Calculated properties

* W(110), with half a layer of O in threefold hollows (2×1), Mo atom (in ClMoO2; bonded to 2 O and Cl, and to 2 W of the surface) of reacted MoO2Cl2 (split into ClMoO2 (on W) and Cl (on W)), coverage 0.88 per nm²: r²SCAN+rVV10 (remark: other products may be lower) length of the shortest molybdenum–oxygen bond 1.72 Å, maximum Mo–O bond length 2.06 Å, molybdenum–chlorine bond length 2.26 Å, shortest Mo–W bond length to the surface 2.55 Å, distance from Mo to the farthest surface W atom bonded to it 2.86 Å, height above the topmost non-hydrogen atom of the adsorbate-free surface 1.1 Å
* hydrogen-passivated Ge(100)-2×1 surface with a single H on every dimer atom, Mo atom (in Cl2MoO2; bonded to 2 O and 2 Cl, and to Ge of the surface) of reacted MoO2Cl2 (inserted into a surface Ge-Ge bond), adsorption density 0.78 nm⁻²: r²SCAN+rVV10 (remark: other products may be lower) length of the shortest molybdenum–oxygen bond 1.67 Å, maximum Mo–O bond length 1.81 Å, length of the shortest molybdenum–chlorine bond 2.31 Å, maximum Mo–Cl bond length 2.35 Å, distance from adsorbate Mo to the bonded surface Ge atom 2.64 Å, height above the topmost non-hydrogen atom of the adsorbate-free surface 2.3 Å